| Compound | Space group | System | Theory | Remark | Shortest interatomic distance d_min [Å] |
|---|---|---|---|---|---|
| CoCu2 | C2/m | - | DFT (PBEsol) | - | 2.388 |
| monoclinic BiSbSTe₂ | C2/m, No. 12 | - | DFT (PBE) | - | 2.718 |
| monoclinic PdTeSe | P2₁/c, No. 14 | - | DFT (PBE) | - | 2.440 |
| monoclinic ordered In₀.₆Ga₀.₄Te₀.₆Se₀.₄ | C2/m, No. 12 | - | DFT (PBE) | - | 2.845 |
| monoclinic Ga₂S₃ | - | - | DFT-LDA | - | 2.210 |
| trigonal GaSrSiH | P3m1, No. 156 | (11-20) slab, 6.3 Å slab | r2SCAN meta-GGA | doubtful | 1.631 |
| monoclinic Sb₂BiBrI₂ | P2₁, No. 4 | - | DFT (PBE) | - | 2.938 |
| monoclinic Ge₂ScSbTe₅ | Cm, No. 8 | - | DFT (PBEsol) | - | 2.729 |
| monoclinic Sn₂Sb₂Se₅ | Cm, No. 8 | - | DFT (PBE) | - | 2.696 |
| monoclinic TiTaSi₄ (titanium tantalum silicide) | C2/m, No. 12 | - | DFT (PBEsol) | - | 2.372 |
| CoNi4Si10 | C2/m | - | DFT (PBE) | - | 2.315 |
| monoclinic La₂SO₆ | C2/c, No. 15 | - | DFT (PBE) | - | 1.485 |
| monoclinic ZnSiO₃ | C2/m, No. 12 | - | DFT (PBE) | - | 1.752 |
| ZrTi2FeNi2 | P21/m | - | DFT (PBEsol) | - | 2.456 |
| monoclinic ordered Sc₀.₆Al₀.₄N | C2/m, No. 12 | - | DFT (PBEsol) | - | 2.082 |
| monoclinic CrMoSiGe | P2₁, No. 4 | - | DFT (PBE) | - | 2.379 |
| zincospiroffite (Zn₂Te₃O₈) | - | - | DFT (PBEsol) | - | 1.901 |
| monoclinic ZnGeN₂ | P2₁/c, No. 14 | - | DFT (PBEsol) | - | 1.852 |
| monoclinic MgZn₂S₃ (magnesium zinc sulfide) | Cc, No. 9 | - | DFT-LDA | - | 2.295 |
| monoclinic PdPtTe₂ (palladium platinum telluride) | P2₁/m, No. 11 | - | DFT (PBEsol) | - | 2.592 |
| monoclinic BiSbSeTe₂ | Cm, No. 8 | - | DFT (PBEsol) | - | 2.747 |
| monoclinic ordered Ta₀.₅Nb₀.₅Ru | P2/m, No. 10 | - | DFT (PBEsol) | - | 2.577 |
| monoclinic ordered In₀.₇₅Ga₀.₂₅P | Cm, No. 8 | - | r2SCAN meta-GGA | - | 2.366 |
| monoclinic Hf₂Ta₃ intermetallic | C2/m, No. 12 | - | DFT-LDA | - | 2.787 |
| monoclinic ordered Zr₀.₅Ti₀.₅O₂ | P2₁/m, No. 11 | - | DFT (PBEsol) | - | 1.786 |
| monoclinic WTiO₄ (tungsten titanium oxide) | P2₁/c, No. 14 | - | DFT (PBEsol) | - | 1.965 |
| monoclinic ordered In₀.₄Ga₀.₂Al₀.₄P | Cm, No. 8 | - | DFT (PBE) | - | 2.378 |
| monoclinic Mg₄Ni₃ intermetallic | C2/m, No. 12 | - | r2SCAN meta-GGA | - | 2.304 |
| monoclinic Ni₃Sn₄ intermetallic | C2/m, No. 12 | - | DFT (PBE) | - | 2.555 |
| monoclinic Ir₃Rh intermetallic | C2/m, No. 12 | - | DFT (PBEsol) | - | 2.688 |
| monoclinic ordered PbS₀.₈Se₀.₂ | C2/m, No. 12 | - | DFT (PBE) | - | 2.990 |
| monoclinic Ni₃Sn₂Bi₂ intermetallic | C2/m, No. 12 | - | r2SCAN meta-GGA | - | 2.612 |